Calculated properties

Task: estimate the HSE06 hybrid DFT result for monoclinic CrFeSe$_4$ [C2/m].
Answer: calculated bandgap 0.00 eV